Computed values

Q: What does LDA+SOC give for Sb on the Ge site (SbGe) (site 1 of 3) in trigonal ordered Sn0.5Ge0.5 (#156) (1 out of 12)?
A: The DOS within ~0.4 eV of EF is 0.191 states/eV per atom.

Q: What does DFT-LDA give for NbMo3S8 (P-6m2)?
A: The DOS within ~0.4 eV of EF is 0.189 states/eV per atom.

Q: What does DFT (PBEsol) give for O substituting for N (next to 4 Hf and 2 Zr) in HfZrN2 (P4/mmm) (1 in 16)?
A: The DOS within ~0.4 eV of EF is 0.301 states/eV per atom.

Task: estimate the DFT (PBEsol) result for hexagonal ScRuP (#189).
Answer: DOS within ~0.4 eV of EF 0.364 states/eV per atom

Q: What does DFT (PBE) give for a neutral Pt vacancy in PtZn2 (Fm-3m) (24-atom cell)?
A: The DOS within ~0.4 eV of EF is 0.336 states/eV per atom.

Q: What does r2SCAN meta-GGA give for rhombohedral PtCu4 (#166)?
A: The DOS within ~0.4 eV of EF is 0.318 states/eV per atom.

Task: estimate the r2SCAN meta-GGA result for B on the C site (BC) (next to 6 W) in hexagonal W2MoC3 (#187) (1 out of 12).
Answer: DOS within ~0.4 eV of EF 0.217 states/eV per atom

Q: What does DFT (PBEsol) give for tetragonal Al3S4 (#141)?
A: The DOS within ~0.4 eV of EF is 0.233 states/eV per atom.

Task: estimate the MS2 result for a neutral N monovacancy (VN) (site 2 of 3) in rhombohedral ordered Hf0.8Ti0.2N (#166) (periodic cell with 30 atoms).
Answer: DOS within ~0.4 eV of EF 0.352 states/eV per atom

Task: estimate the r2SCAN meta-GGA result for monoclinic Sn2AuAg4In5 (#8).
Answer: DOS within ~0.4 eV of EF 0.385 states/eV per atom

Task: estimate the WC result for monoclinic Sn2GePb (#5).
Answer: DOS within ~0.4 eV of EF 0.200 states/eV per atom

Task: estimate the DFT-LDA result for Pb on the Ag site (PbAg) in hexagonal ScAgSn (#189) (16.7% Pb substitution).
Answer: DOS within ~0.4 eV of EF 0.583 states/eV per atom